Calculated properties

| formula | system | method | remark | result |
|---|---|---|---|---|
| amorphous form of Ga₂O₃ | O atom (of those within 4 Å) whose 1s level changes most at an O vacancy (charge +2) | LAK with a full core hole on r2SCAN geometries | such values missed their lab check; a learned potential made the glass; some sites aren't minima in HSE06; some sites include a lasting rearrangement of the glass | mean O K-edge XAS centroid shift over 39 sites, relative to the same atom in the defect-free structure -0.19 eV; change in centroid energy of an atom's O K-edge absorption on introducing the defect, lowest of 39 sites -1.10 eV; defect-induced shift of the O K-edge XAS centroid for the same atom (highest of 39 sites) 0.56 eV; 1σ width of the distribution of O K-edge absorption centroid shifts over 39 sites 0.31 eV; centroid shift of the O K-edge X-ray absorption, same atom with versus without the defect, mean over 34 sites bonded to 3 Ga -0.15 eV; centroid shift of the O K-edge X-ray absorption, same atom with versus without the defect, mean over 3 sites bonded to 4 Ga -0.59 eV |
| a-GaZnO (Ga:Zn = 1:1) | hydroxyl's O at interstitial H (charge +1) | LAK with a full core hole on r2SCAN geometries | such values missed their lab check; a learned potential made the glass; some sites include a lasting rearrangement of the glass | ⟨ΔE_centroid⟩ (O K-edge XAS, same atom with defect minus without, mean over the 9 sites bonded to 1 Ga and 2 Zn) 0.88 eV; centroid shift of the O K-edge X-ray absorption, same atom with versus without the defect, mean over 5 sites bonded to 3 Zn 0.89 eV |